crystal; space group; system; theory; remark; result
α-Al2O3; R-3c, rhombohedral; N-Cu pair (N_O–Cu_i), charge -1, spin 1/2, about C1 symmetry; DD-PBE0 on HSE06 geometries; this charge is never the stable one; "net spin magnetization summed over all Al sites 0.30 electrons; net spin magnetization summed over all Cu sites 0.24 electrons; net spin magnetization summed over all N sites 0.01 electrons; net spin magnetization summed over all O sites 0.45 electrons"
2H-AlN; -; Be-vacancy pair (Be_Al–V_Al), charge -1, spin 3/2, about Cs symmetry; DD-PBE0 on HSE06 geometries; "a state with opposed spins is lower; the ground state is unsure"; "net spin magnetization summed over all Al sites 0.02 electrons; net spin magnetization summed over all Be sites -0.01 electrons; net spin magnetization summed over all N sites 2.99 electrons"